Relaxed structures from a DFT study of interstitial Au in ScAl7N8 (Cm)

They can include metastable forms and reference structures, such as a clean host or a free molecule. Learned potentials proposed many of the starting structures, and made any amorphous part.

A periodic cell (Al56AuN64Sc8, charge +4, atomic moments summing to 0.8 μB), relaxed in r2SCAN with forces of up to 0.13 eV/Å left:
129
Lattice="-10.0372 -6.3218 -0.0035 10.0372 -6.3218 0.0035 0.0141 -6.3218 10.9645" pbc="T T T"
N -2.918 -9.483 0.008
Al 0.047 -9.483 0.032
N 2.031 -9.483 0.028
Sc -10 -6.356 0.04
N -7.932 -6.321 0.008
N -3.018 -6.328 0.004
Sc 0.038 -6.288 0.043
N 2.106 -6.323 0.011
N 7.019 -6.315 0.008
Al 2.575 -11.074 0.949
Al 2.575 -7.892 0.949
Al -7.268 -7.829 0.875
Al 2.771 -4.815 0.877
Al -2.458 -11.03 0.95
N -0.559 -10.995 0.986
N -0.559 -7.97 0.985
Al -2.458 -7.935 0.95
N -5.44 -7.784 0.975
N 4.515 -7.814 0.992
Al 7.326 -7.846 0.956
N 4.598 -4.861 0.979
N -5.522 -4.831 0.988
Al -2.71 -4.798 0.952
N -0.698 -4.598 1.067
N -0.698 -1.724 1.069
Au 0.787 -3.163 1.845
N -7.902 -8.04 2.662
N 2.139 -4.605 2.664
Al -4.961 -11.06 2.754
N 1.948 -11.063 2.756
N -3.076 -11.04 2.756
Al 0.029 -11.03 2.753
Al -4.961 -7.905 2.754
N -3.076 -7.925 2.756
Al 0.029 -7.935 2.752
N 1.948 -7.903 2.756
Al 4.993 -7.842 2.781
N 7.013 -7.827 2.825
Al -5.044 -4.802 2.777
N -3.023 -4.815 2.822
Al 9.151 -7.842 2.914
Al -0.889 -4.8 2.911
N -5.691 -6.364 3.534
N 4.347 -6.28 3.538
Al 2.446 -12.666 3.64
N -0.621 -9.482 3.552
Al 2.446 -6.3 3.64
N -0.622 -12.573 3.726
Al -7.273 -9.483 3.749
N -5.427 -9.482 3.709
Al -2.503 -9.483 3.664
Al 2.565 -9.483 3.672
N 4.557 -9.483 3.68
N -0.622 -6.391 3.725
N -0.932 -3.16 3.708
Al -2.549 -12.471 3.78
Al 7.201 -9.482 3.813
Al -2.549 -6.494 3.781
Sc 0.007 -15.804 5.525
N 1.952 -12.668 5.482
N -3.029 -12.641 5.541
Sc 4.935 -12.647 5.504
N -7.968 -9.483 5.472
N -2.999 -9.482 5.53
Sc -0.036 -9.482 5.5
N 2.048 -9.483 5.478
N -3.03 -6.322 5.541
N 1.952 -6.298 5.483
Sc 4.936 -6.319 5.505
Al 0.012 -12.651 5.553
Al -4.939 -9.483 5.554
Al 4.952 -9.483 5.604
N 6.876 -9.482 5.622
Al 0.012 -6.314 5.553
Al 2.537 -14.245 6.439
Al -2.48 -11.09 6.448
Al 2.498 -11.06 6.431
Al -7.501 -11.042 6.436
Al -2.481 -7.874 6.448
Al 2.498 -7.906 6.431
Al -2.505 -14.209 6.476
N -0.617 -14.14 6.493
N -0.602 -11.167 6.493
Al 7.532 -11.076 6.479
N -5.625 -10.961 6.47
N 4.37 -10.99 6.504
N -5.625 -8.005 6.47
N 4.37 -7.976 6.504
N -0.603 -7.797 6.494
N -0.617 -4.824 6.492
Al -4.99 -14.228 8.235
N 1.931 -14.208 8.243
Al 5.007 -14.22 8.22
N -8.106 -11.08 8.239
Al -5.03 -11.068 8.217
N -3.126 -11.088 8.231
Al 0.016 -11.097 8.239
N 1.906 -11.076 8.246
Al 5.047 -11.06 8.238
N -3.127 -7.878 8.232
Al 0.015 -7.869 8.239
N 1.905 -7.889 8.246
N -3.086 -14.238 8.273
Al 0.025 -14.207 8.255
Al -10.012 -11.08 8.252
N 6.952 -11.049 8.277
N -5.643 -9.483 9.008
Al -2.572 -9.483 8.952
N 4.401 -9.483 9.005
Al 2.499 -15.805 9.115
Al -2.493 -12.658 9.122
Al -7.463 -12.645 9.126
N -5.552 -12.645 9.144
N -0.611 -12.639 9.087
Al 2.574 -12.643 9.129
N 4.485 -12.643 9.148
Al 7.544 -12.63 9.125
N -0.642 -9.483 9.077
Al 2.525 -9.483 9.053
N -0.611 -6.326 9.087
Al -2.418 -15.805 9.152
N -0.502 -15.805 9.162
Sc -4.969 -15.805 10.93
Al -4.944 -12.645 10.945
Al 5.093 -12.644 10.948
Sc -5.052 -9.484 10.914
N -2.865 -9.483 10.932
Al -0.908 -9.483 10.862
N 2.431 -9.482 10.954

A periodic cell (Al28AuN32Sc4, charge +4, net moment 1 μB), relaxed in HSE06 with forces of up to 0.11 eV/Å left:
65
Lattice="-5.0116 6.3218 5.4805 5.0116 6.3218 -5.4805 -5.0257 6.3218 -5.484" pbc="T T T"
Al -0.968 11.1 -8.151
N -0.88 9.482 -7.311
N -0.62 12.683 -7.283
Al -2.863 9.482 -7.163
Al -2.527 12.839 -7.216
N 1.993 6.413 -5.527
Al 0.065 6.471 -5.531
Sc 0.082 9.482 -5.52
N 2.174 9.482 -5.5
Al 0.065 12.494 -5.531
N -2.892 6.267 -5.414
Sc -4.969 12.744 -5.401
N -2.892 12.698 -5.414
Sc -4.969 18.864 -5.401
Al -4.955 9.482 -5.295
N -3.063 9.482 -5.321
N -5.581 7.92 -4.508
Al -2.44 7.88 -4.522
N -0.569 7.861 -4.506
Al 2.59 7.93 -4.533
N -5.581 11.045 -4.508
Al -2.44 11.085 -4.522
N -0.569 11.104 -4.506
Al -2.104 14.127 -4.544
N -5.465 14.45 -4.398
N -5.465 17.158 -4.398
Au -4.047 15.804 -3.595
N -2.666 4.594 -2.787
Al -4.976 7.86 -2.767
Al -4.976 11.104 -2.767
N -2.666 14.371 -2.787
N 2.07 4.842 -2.676
N -3.091 7.839 -2.736
Al 0 7.928 -2.734
N 1.904 7.95 -2.733
Al 0 11.036 -2.734
N -3.091 11.126 -2.736
Al -5.98 14.187 -2.671
Al 0.085 4.834 -2.628
N -5.567 9.482 -2.048
Al -2.578 9.482 -2.001
Al -2.47 6.285 -1.856
N -0.572 6.36 -1.872
Al -7.466 9.482 -1.905
N -0.668 9.482 -1.857
N -0.572 12.605 -1.872
Al -2.47 12.679 -1.856
N -0.163 3.16 -1.751
N -5.632 12.604 -1.803
Al -2.088 3.16 -1.711
Al -7.539 12.447 -1.736
Sc -5.118 9.482 -0.113
N -3.018 6.23 -0.046
N -7.374 9.482 0.031
N -2.901 9.482 -0.025
Al -0.958 9.483 -0.04
Al -2.422 4.712 0.947
Al -3.107 7.811 0.904
Al -7.116 11.159 0.936
Al -3.108 11.153 0.904
N -5.156 7.747 0.985
N -5.156 11.217 0.985
N -3.107 4.693 2.747
N -2.942 7.801 2.805
Al -4.926 7.808 2.852

A periodic cell (Al28AuN32Sc4, charge +3), relaxed in HSE06:
65
Lattice="-5.0116 6.3218 5.4805 5.0116 6.3218 -5.4805 -5.0257 6.3218 -5.484" pbc="T T T"
Al -1.01 11.047 -8.148
N -0.642 12.66 -7.314
N -1.028 9.469 -7.248
Al -2.551 12.828 -7.249
Al -2.923 9.47 -7.148
Al 0.033 6.451 -5.555
Sc 0.054 9.47 -5.551
Al 0.033 12.487 -5.555
N 2.159 9.469 -5.528
N -2.907 12.694 -5.441
Sc -4.984 12.754 -5.42
Sc -4.984 18.828 -5.42
Al -5.001 9.47 -5.302
N -3.129 9.469 -5.299
Al 2.564 7.908 -4.564
Al -2.141 14.17 -4.602
N -5.609 7.884 -4.548
Al -2.46 7.862 -4.546
N -0.587 7.851 -4.527
N -5.61 11.055 -4.548
Al -2.461 11.077 -4.546
N -0.587 11.088 -4.527
N -5.494 14.439 -4.395
N -5.495 17.144 -4.394
Au -4.073 15.792 -3.583
N -2.667 4.583 -2.817
Al -4.977 7.829 -2.814
N -3.096 7.811 -2.762
Al -0.01 7.925 -2.755
N 1.897 7.947 -2.765
Al -0.01 11.014 -2.755
Al -4.977 11.11 -2.814
N -3.096 11.128 -2.762
N -2.667 14.357 -2.816
Al 0.051 4.825 -2.66
N 2.023 4.837 -2.697
Al -6.021 14.214 -2.668
N -5.511 9.469 -2.156
Al -2.609 9.47 -2.021
Al -2.478 6.263 -1.885
N -0.581 6.358 -1.891
Al -7.413 9.47 -1.937
N -0.69 9.47 -1.873
N -0.582 12.582 -1.891
Al -2.479 12.676 -1.885
N -0.186 3.147 -1.769
Al -7.562 12.433 -1.769
N -5.654 12.601 -1.834
Al -2.107 3.148 -1.742
Sc -5.175 9.47 -0.191
N -3.048 6.221 -0.077
N -7.301 9.469 -0.064
N -2.908 9.469 -0.052
N -3.048 12.718 -0.078
Al -0.976 9.47 -0.046
N -7.918 12.567 0.04
Al -2.447 4.709 0.916
Al -3.145 7.807 0.881
Al -7.151 11.09 0.878
Al -3.144 11.132 0.88
N -5.174 7.739 0.953
N -5.174 11.2 0.954
N -3.115 4.67 2.715
Al -4.961 7.793 2.82
N -2.988 7.78 2.785

A periodic cell (Al28AuN32Sc4, charge +2, net moment 1 μB), relaxed in HSE06:
65
Lattice="-5.0116 6.3218 5.4805 5.0116 6.3218 -5.4805 -5.0257 6.3218 -5.484" pbc="T T T"
Al 0.056 11.066 -8.211
N -0.734 9.449 -7.515
N -0.574 12.615 -7.345
Al -2.467 12.652 -7.318
Al -2.691 9.532 -7.087
Al -4.851 15.816 -5.571
Al -0.011 6.344 -5.478
N 1.938 6.417 -5.524
N 2.06 9.392 -5.517
Sc -0.005 9.474 -5.532
Al -0.094 12.53 -5.496
N -2.979 12.623 -5.495
N -2.963 15.803 -5.522
Sc -5.013 18.908 -5.467
Al -5.049 9.454 -5.421
N -3.114 9.485 -5.331
Al -2.458 14.192 -4.569
N -0.604 7.837 -4.524
N -5.602 7.929 -4.498
Al -2.482 7.871 -4.521
Al 2.552 7.911 -4.545
N -5.612 10.972 -4.497
Al -2.513 11.079 -4.488
N -0.652 11.075 -4.492
N -5.445 14.389 -4.479
N -5.706 17.181 -4.463
N -3.077 4.649 -2.834
Al 0.026 7.878 -2.765
Al 0.048 11.075 -2.766
Al 0.026 4.742 -2.747
N 1.957 4.719 -2.74
Al -4.988 7.898 -2.733
N -3.073 7.889 -2.697
N 1.933 7.878 -2.745
Al -4.984 11.029 -2.735
N -3.081 11.071 -2.698
Al -4.86 14.143 -2.682
N -3.011 14.222 -2.742
Al -2.49 6.207 -1.96
N -0.61 6.303 -1.952
Al -7.495 9.478 -1.895
N -5.618 9.464 -1.944
Al -2.454 12.647 -1.857
N -0.565 12.636 -1.921
Al -7.449 12.675 -1.874
Al -2.397 3.139 -1.843
N -0.488 3.157 -1.822
Al -2.405 9.52 -1.844
N -0.499 9.479 -1.845
N -5.538 12.626 -1.839
N -3.209 5.807 -0.233
Sc -0.03 6.321 -0.005
Sc -5.025 9.476 -0.01
N -2.917 9.714 0.017
N -7.968 12.636 -0.023
Au -2.823 7.675 0.255
Al -2.457 4.594 0.934
Al -7.435 11.064 0.878
Al -2.579 11.291 0.903
N -5.571 7.761 0.963
N -5.562 11.157 0.966
Al -1.68 9.214 1.747
N -3.061 4.759 2.726
Al -4.934 7.882 2.734
N -3.016 8.014 2.823

A periodic cell (Al28AuN32Sc4, charge +1), relaxed in HSE06:
65
Lattice="-5.0116 6.3218 5.4805 5.0116 6.3218 -5.4805 -5.0257 6.3218 -5.484" pbc="T T T"
Al 0.028 10.999 -8.115
N -0.632 9.418 -7.378
Al -2.514 9.456 -7.337
Al -2.458 12.613 -7.344
N -0.555 12.613 -7.31
Al -2.514 15.77 -7.338
Sc 0.018 9.338 -5.462
N 2.111 9.396 -5.469
Al -4.987 9.51 -5.495
N -3.085 9.521 -5.526
Sc -4.996 12.613 -5.489
N -2.932 12.614 -5.519
Al -4.986 15.717 -5.494
N -3.083 15.707 -5.526
N 2.745 6.29 -5.385
Al -1.145 6.295 -5.186
Al -2.426 11.045 -4.624
N -0.545 11.078 -4.569
Al -2.427 14.183 -4.624
Al 2.757 7.945 -4.476
N -5.612 10.962 -4.522
N -5.611 14.264 -4.522
N -0.875 7.878 -4.37
N -5.378 8.033 -4.442
Al -2.776 8.034 -4.434
N -5.377 17.193 -4.442
N 1.943 4.717 -2.766
N 1.942 7.865 -2.767
Al -5.002 10.996 -2.782
N -3.026 11.024 -2.805
Al 0.083 10.992 -2.813
Al -5 14.229 -2.78
N -3.026 14.204 -2.805
Al 0.005 4.727 -2.732
Al 0.005 7.856 -2.732
N -3.117 4.675 -2.599
Al -4.984 7.905 -2.635
N -3.118 7.909 -2.599
Al -2.214 12.616 -2.126
N -0.397 12.614 -2.061
N -0.608 6.292 -1.925
N -5.644 9.486 -1.898
Al -7.63 12.613 -1.935
N -5.706 12.612 -1.908
Al -2.413 3.1 -1.813
N -0.511 3.116 -1.834
Al -2.498 6.292 -1.812
Al -2.412 9.483 -1.812
N -0.51 9.467 -1.833
Au -4.084 12.596 -0.631
Al -4.971 6.292 0.004
N -3.03 6.292 0.021
N -2.9 9.508 0.012
Sc -4.995 9.568 0.018
N -7.979 12.614 0.015
Sc -0.118 12.613 -0.01
Al -2.458 4.691 0.906
N -5.557 7.828 0.911
Al -2.457 7.892 0.906
Al -7.786 10.873 1.046
Al -2.252 10.958 1.006
N -5.885 11.031 1.109
N -3.058 4.682 2.706
Al -4.927 7.913 2.667
N -3.057 7.901 2.707

A periodic cell (Al28AuN32Sc4, net moment 1 μB), relaxed in HSE06:
65
Lattice="-5.0116 6.3218 5.4805 5.0116 6.3218 -5.4805 -5.0257 6.3218 -5.484" pbc="T T T"
Al 0.052 11.068 -8.306
N -0.448 9.461 -7.574
Al -2.282 9.492 -7.515
Al 2.506 9.462 -7.416
Al -2.442 12.6 -7.285
N -0.533 12.563 -7.267
Al -2.537 15.782 -7.268
Au -4.258 9.235 -6.047
N -2.924 6.359 -5.469
Sc -5.037 6.497 -5.453
N -2.257 9.498 -5.523
Sc -0.107 9.473 -5.529
Sc -5.04 12.476 -5.466
N -2.953 12.552 -5.462
Al -4.991 15.792 -5.471
N 2.102 9.446 -5.441
N -3.048 15.785 -5.438
N -5.573 14.24 -4.591
Al -2.489 14.165 -4.564
N -5.569 17.337 -4.591
Al -2.319 7.867 -4.528
Al -2.29 11.086 -4.513
Al 2.123 7.682 -4.395
N -0.371 7.754 -4.441
N -0.376 11.173 -4.427
N -5.925 11.075 -4.295
N -6.058 7.711 -4.17
N -3.092 4.746 -2.762
Al 0.028 4.773 -2.827
N 1.982 4.755 -2.8
N -3.09 7.892 -2.768
N -3.091 11.026 -2.777
Al -4.958 14.181 -2.826
N -3.089 14.176 -2.765
Al -5.029 7.851 -2.656
Al -5.019 11.044 -2.689
Al -0.03 7.859 -2.612
Al 0.002 11.074 -2.618
N 1.82 7.855 -2.539
N -0.661 3.163 -2.223
Al -2.525 6.294 -1.861
N -0.654 6.257 -1.904
N -5.642 9.458 -1.903
Al -2.527 12.623 -1.86
N -0.652 12.659 -1.901
Al -2.487 9.466 -1.843
N -0.593 9.47 -1.807
Al -7.46 12.657 -1.813
N -5.556 12.661 -1.838
N -3.125 12.542 -0.058
Al -4.986 6.321 0
N -3.083 6.366 -0.037
Sc -5.032 9.463 0.041
N -2.962 9.464 -0.019
Al -5.022 12.593 -0.034
Al -1.123 3.053 0.63
N -5.631 7.758 0.922
Al -2.43 7.9 0.875
Al -2.426 11.041 0.866
Al -7.498 11.078 0.92
N -5.632 11.164 0.918
Al -2.78 4.877 1.051
Al -5 7.84 2.665
N -3.03 7.874 2.684
N -3.142 4.749 2.895

A periodic cell (Al28AuN32Sc4, charge -1), relaxed in HSE06 with forces of up to 0.28 eV/Å left:
65
Lattice="-5.0116 6.3218 5.4805 5.0116 6.3218 -5.4805 -5.0257 6.3218 -5.484" pbc="T T T"
N -1.141 13.953 -9.561
Al 0.047 11.069 -8.316
N -0.452 9.456 -7.613
Al -2.295 9.515 -7.503
Al -2.436 12.618 -7.291
Al -2.535 15.783 -7.257
N -0.524 12.548 -7.24
Au -4.222 9.078 -5.924
Sc -0.09 9.493 -5.559
N -2.171 9.57 -5.574
N -2.906 6.345 -5.476
N 2.114 9.43 -5.46
N -2.954 12.559 -5.462
Al -4.989 15.794 -5.467
Sc -5.049 6.544 -5.437
N -3.041 15.787 -5.426
Al -2.366 7.915 -4.562
N -5.571 14.225 -4.611
Al -2.478 14.162 -4.559
N -5.574 17.336 -4.598
Al -2.265 11.099 -4.523
Al 2.061 7.678 -4.375
N -0.363 7.777 -4.45
N -0.347 11.174 -4.411
N -5.913 11.024 -4.308
N -3.103 4.76 -2.767
Al 0.026 4.788 -2.848
N 1.979 4.776 -2.803
N -3.087 7.896 -2.756
N -3.088 11.026 -2.785
Al -4.957 14.18 -2.844
N -3.09 14.173 -2.769
Al -5.018 11.03 -2.698
Al -5.036 7.842 -2.64
Al -0.06 7.874 -2.609
Al 0.012 11.082 -2.607
N 1.779 7.873 -2.502
N -0.676 3.202 -2.34
Al -2.474 3.148 -1.962
Al -2.526 6.295 -1.862
N -0.661 6.265 -1.91
N -5.634 9.453 -1.877
Al -2.527 12.625 -1.861
N -5.56 12.661 -1.867
N -0.656 12.659 -1.896
Al -2.497 9.473 -1.834
N -0.606 9.485 -1.798
Al -7.463 12.658 -1.817
N -3.144 12.545 -0.071
Al -5.038 12.617 -0.061
Sc -0.016 6.125 0.01
Al -4.962 6.314 0.016
N -3.062 6.353 -0.03
N -2.97 9.466 -0.009
Sc -5.043 9.468 0.085
Al -1.111 2.964 0.627
N -5.623 7.737 0.929
Al -2.429 7.898 0.879
Al -7.488 11.088 0.924
Al -2.428 11.057 0.864
N -5.628 11.203 0.893
Al -2.756 4.844 1.043
Al -5.004 7.871 2.698
N -3.028 7.881 2.686
N -3.129 4.744 2.893

A periodic cell (Al28AuN32Sc4, charge -2, net moment 1 μB), relaxed in HSE06 with forces of up to 0.15 eV/Å left:
65
Lattice="-5.0116 6.3218 5.4805 5.0116 6.3218 -5.4805 -5.0257 6.3218 -5.484" pbc="T T T"
Al 0.07 11.054 -8.359
N -0.426 9.443 -7.664
Al -2.273 9.444 -7.53
N -0.51 12.539 -7.306
Al -2.417 12.581 -7.302
Al -2.507 15.765 -7.248
Au -4.213 9.438 -5.874
N -2.088 9.444 -5.618
Sc -0.05 9.443 -5.595
N -2.873 6.33 -5.478
Sc -4.991 6.601 -5.475
N 2.128 9.442 -5.492
Sc -4.991 12.285 -5.476
N -2.874 12.555 -5.478
Al -4.959 15.764 -5.471
N -3.007 15.764 -5.42
Al -2.307 7.874 -4.587
Al -2.305 11.013 -4.586
Al -2.436 14.135 -4.561
N -5.526 14.18 -4.645
N -5.526 17.349 -4.645
Al 2.137 7.696 -4.401
N -0.306 7.76 -4.435
N -0.306 11.126 -4.434
N -6.071 7.74 -4.151
N -6.068 11.141 -4.154
Al -4.941 14.153 -2.878
N -3.081 4.745 -2.782
Al 0.061 4.741 -2.813
N 2.025 4.737 -2.832
N -3.069 7.88 -2.791
N -3.069 11.005 -2.791
N -3.081 14.141 -2.782
Al -5.016 7.855 -2.66
Al -5.016 11.029 -2.661
Al -0.014 7.836 -2.601
Al -0.013 11.049 -2.602
N -0.689 3.121 -2.51
N 1.835 7.849 -2.527
Al -2.443 3.121 -2.002
N -0.641 6.238 -1.907
Al -2.504 6.277 -1.877
Al -2.504 12.609 -1.877
N -0.641 12.647 -1.907
N -5.603 9.442 -1.837
Al -2.484 9.443 -1.844
N -0.595 9.443 -1.802
Al -7.429 12.626 -1.821
N -5.523 12.668 -1.827
N -3.086 6.342 -0.071
N -3.087 12.543 -0.072
Al -4.979 6.276 -0.038
N -2.939 9.443 -0.015
Al -4.98 12.61 -0.039
Sc -5.019 9.443 0.145
Al -1.117 3.118 0.638
Al -2.379 7.849 0.842
Al -2.379 11.037 0.842
N -5.587 7.677 0.903
Al -7.448 11.072 0.919
N -5.587 11.209 0.902
Al -2.872 4.867 1.079
N -2.986 7.827 2.649
Al -4.951 7.823 2.668
N -3.175 4.715 2.952

A periodic cell (Al28AuN32Sc4, charge -3), relaxed in HSE06 with forces of up to 0.17 eV/Å left:
65
Lattice="-5.0116 6.3218 5.4805 5.0116 6.3218 -5.4805 -5.0257 6.3218 -5.484" pbc="T T T"
Al -0.018 11.022 -8.103
Al 2.494 9.439 -7.313
N -0.604 9.456 -7.251
Al -2.449 12.631 -7.28
N -0.542 12.672 -7.298
Al -2.505 9.453 -7.212
Au -4.313 15.886 -6.011
Al -4.961 9.437 -5.469
N 2.031 9.434 -5.488
N -2.953 12.63 -5.482
N -3.01 9.461 -5.39
Sc -0.068 9.471 -5.211
Al -2.846 14.295 -4.671
N -0.58 7.614 -4.624
Al -2.435 7.813 -4.552
N -5.558 7.867 -4.634
Al 2.608 7.861 -4.63
N -5.534 11.008 -4.646
Al -2.432 11.105 -4.534
N -0.584 11.292 -4.541
N -5.999 17.392 -4.153
N -6.173 14.043 -4.114
Al -4.968 7.828 -2.875
Al 0.034 7.792 -2.862
Al -4.967 11.046 -2.878
N -3.091 4.666 -2.804
N -3.111 7.809 -2.784
N 1.996 7.836 -2.814
N -0.774 9.41 -2.784
N -3.112 11.084 -2.776
N -3.154 14.219 -2.774
Al 0.064 11.053 -2.702
Al -0.006 4.719 -2.619
N 1.847 4.715 -2.557
Al -5.099 14.185 -2.62
N -5.467 9.437 -2.171
Al -7.309 9.47 -2.039
Al -2.447 9.453 -2.037
Al -2.518 6.273 -1.904
N -0.653 6.316 -1.942
Al -2.531 12.624 -1.893
N -0.694 12.631 -1.936
N -0.618 3.137 -1.8
N -5.537 12.519 -1.817
Al -7.445 12.575 -1.798
N -3.044 6.19 -0.119
N -7.134 9.431 -0.095
Sc -5.069 9.425 -0.104
N -2.865 9.5 -0.073
Al -4.955 12.557 -0.052
N -3.067 12.653 -0.058
Al -4.949 6.308 -0.039
Sc -0.089 6.59 0.009
Sc 0.012 12.284 -0.036
N -7.912 12.547 0.03
Al -1.137 9.372 0.623
Al -2.387 4.705 0.821
Al -7.301 11.022 0.903
N -4.962 7.791 1.036
N -5.345 11.108 1.044
Al -2.996 7.685 1.111
Al -2.802 11.168 1.056
N -2.953 4.764 2.609
Al -5.016 7.864 2.872
N -3.169 7.86 3.056

A periodic cell (Al28AuN32Sc4, charge +5), relaxed in HSE06 with forces of up to 0.13 eV/Å left:
65
Lattice="-5.0116 6.3218 5.4805 5.0116 6.3218 -5.4805 -5.0257 6.3218 -5.484" pbc="T T T"
Sc 0.044 12.558 -10.888
Al -0.96 11.111 -8.179
N -0.4 9.483 -7.54
N -0.622 12.675 -7.285
Al -3.134 9.482 -7.197
Al -2.524 12.829 -7.207
N 2 6.412 -5.513
Al 0.071 6.482 -5.538
Sc 0.129 9.483 -5.531
N 2.197 9.482 -5.47
Al 0.071 12.483 -5.538
N -2.896 6.283 -5.411
N -3.026 9.482 -5.371
Sc -4.968 12.729 -5.408
N -2.896 12.682 -5.412
Al -4.956 9.483 -5.253
N -5.576 7.923 -4.491
Al -2.432 7.886 -4.526
N -0.563 7.873 -4.522
Al 2.594 7.928 -4.504
N -5.576 11.042 -4.491
Al -2.432 11.078 -4.526
N -0.563 11.091 -4.523
Al -2.109 14.094 -4.534
N -5.44 14.454 -4.425
N -5.437 17.154 -4.424
Au -4.014 15.802 -3.629
N -2.639 4.595 -2.77
N -2.639 14.369 -2.77
N 2.093 4.803 -2.674
N -3.104 7.849 -2.741
Al -4.992 7.872 -2.746
Al -0.007 7.934 -2.742
N 1.895 7.943 -2.708
Al -0.006 11.031 -2.743
Al -4.992 11.093 -2.745
N -3.104 11.115 -2.741
Al -5.971 14.176 -2.698
Al 0.039 4.86 -2.649
N -5.623 9.482 -2.004
Al -2.583 9.482 -2.003
N -0.589 6.368 -1.876
N -0.677 9.483 -1.871
N -0.588 12.597 -1.876
N -0.136 3.16 -1.755
Al -2.485 6.306 -1.844
Al -7.524 9.482 -1.842
N -5.634 12.612 -1.804
Al -2.485 12.659 -1.844
Al -2.086 3.16 -1.681
Al -7.535 12.457 -1.726
Sc -5.146 9.482 -0.092
Al -0.96 9.483 -0.061
N -3.012 6.232 -0.032
N -2.912 9.483 -0.027
N -7.526 9.482 0.168
Al -3.117 7.82 0.896
Al -3.119 11.145 0.896
Al -7.121 11.192 0.946
Al -2.418 4.715 0.976
N -5.166 7.737 0.978
N -5.166 11.228 0.978
N -3.117 4.7 2.772
Al -4.971 7.782 2.831
N -2.918 7.84 2.807

A periodic cell (Al28AuN32Sc4, charge +3, net moment 2 μB), relaxed in HSE06:
65
Lattice="-5.0116 6.3218 5.4805 5.0116 6.3218 -5.4805 -5.0257 6.3218 -5.484" pbc="T T T"
Al -0.975 11.111 -8.181
N -0.836 9.47 -7.399
N -0.637 12.679 -7.298
Al -2.879 9.47 -7.205
Al -2.553 12.825 -7.225
Sc 0.07 9.469 -5.562
Al 0.065 6.42 -5.532
N 1.968 6.412 -5.548
N 2.151 9.47 -5.525
Al 0.065 12.519 -5.532
N -3.059 9.47 -5.362
Sc -5.006 12.716 -5.427
N -2.926 12.696 -5.424
Sc -5.006 18.867 -5.427
Al -4.964 9.47 -5.34
Al -2.453 7.857 -4.55
Al 2.571 7.925 -4.556
Al -2.453 11.082 -4.55
N -0.58 7.848 -4.543
N -5.596 7.925 -4.525
N -5.596 11.014 -4.525
N -0.58 11.091 -4.543
Al -2.135 14.129 -4.548
N -5.849 14.317 -4.51
N -5.849 17.266 -4.51
Au -4.127 15.791 -3.667
N -2.647 4.627 -2.774
N -3.11 7.827 -2.769
Al -5 7.864 -2.777
Al -0.007 7.915 -2.77
N 1.895 7.943 -2.75
Al -0.007 11.024 -2.769
Al -5 11.075 -2.777
N -3.11 11.112 -2.769
N -2.647 14.312 -2.773
Al 0.079 4.825 -2.682
N 2.043 4.831 -2.671
Al -5.986 14.15 -2.7
N -5.59 9.47 -2.033
Al -2.608 9.47 -2.036
Al -2.473 6.286 -1.868
N -0.57 6.357 -1.896
Al -7.484 9.47 -1.882
N -0.683 9.47 -1.908
N -0.57 12.582 -1.896
Al -2.473 12.653 -1.868
Al -2.121 3.148 -1.753
N -0.185 3.148 -1.783
N -5.649 12.582 -1.818
Al -7.565 12.436 -1.745
N -3.044 6.205 -0.068
Sc -5.091 9.47 -0.089
N -2.943 9.47 -0.106
Al -0.983 9.47 -0.1
N -7.491 9.469 0.058
N -7.938 12.565 0.057
Al -2.44 4.693 0.925
Al -2.857 7.801 0.869
Al -7.147 11.132 0.933
Al -2.857 11.138 0.869
N -5.226 7.735 0.966
N -5.226 11.204 0.967
N -3.116 4.674 2.73
Al -4.933 7.792 2.799
N -2.968 7.786 2.809

A periodic cell (Al28AuN32Sc4, charge -3, net moment 2 μB), relaxed in HSE06:
65
Lattice="-5.0116 6.3218 5.4805 5.0116 6.3218 -5.4805 -5.0257 6.3218 -5.484" pbc="T T T"
N -1.094 11.136 -9.629
Al -0.02 11.006 -8.147
N -0.606 9.445 -7.276
Al 2.499 9.445 -7.3
Al -2.436 12.623 -7.303
N -0.533 12.661 -7.318
Al -2.516 9.445 -7.236
Au -4.206 15.768 -5.892
Al -4.969 9.445 -5.471
N 2.029 9.445 -5.479
N -2.883 12.66 -5.472
Sc -4.995 12.96 -5.476
Sc -4.994 18.575 -5.476
N -3.015 9.445 -5.41
Sc -0.078 9.445 -5.233
Al 2.611 7.841 -4.656
N -5.546 7.851 -4.667
N -5.546 11.039 -4.667
N -0.578 7.617 -4.571
N -0.579 11.274 -4.572
Al -2.321 14.196 -4.563
Al -2.428 7.815 -4.536
Al -2.428 11.075 -4.536
N -6.108 14.075 -4.148
Al -4.991 7.827 -2.891
N 2.025 7.802 -2.86
Al -4.991 11.064 -2.891
N -3.076 4.687 -2.769
N -3.136 7.805 -2.781
Al 0.049 7.852 -2.772
N -0.845 9.446 -2.81
Al 0.05 11.039 -2.772
N -3.136 11.086 -2.782
N -3.075 14.203 -2.769
Al -5.032 14.206 -2.666
Al -0.038 4.732 -2.592
N 1.811 4.709 -2.519
N -5.49 9.445 -2.195
Al -7.351 9.445 -2.056
Al -2.489 9.446 -2.049
Al -2.523 6.294 -1.873
N -0.665 6.328 -1.9
Al -2.523 12.596 -1.872
N -0.665 12.562 -1.9
N -0.62 3.124 -1.794
Al -7.446 12.59 -1.822
N -5.544 12.552 -1.837
N -3.105 6.239 -0.081
Al -4.988 6.309 -0.055
N -7.121 9.443 -0.105
Sc -5.089 9.446 -0.125
Al -4.989 12.58 -0.054
N -3.104 12.651 -0.08
N -2.902 9.446 -0.038
N -7.894 12.553 0.008
Al -1.121 9.444 0.611
Al -2.401 4.728 0.825
Al -7.335 11.014 0.916
N -5.315 7.779 1.049
N -5.32 11.111 1.049
Al -2.906 7.707 1.081
Al -2.902 11.184 1.082
N -2.986 4.767 2.621
Al -5.049 7.837 2.889
N -3.2 7.859 2.963
